Computed values

| Crystal | Symmetry | System | Method | Net magnetic moment [μB/atom] |
|---|---|---|---|---|
| (001)-oriented nickel surface | Fm$\bar{3}$m | 3.5 Å thick film | DFT (PBE) | 0.67 |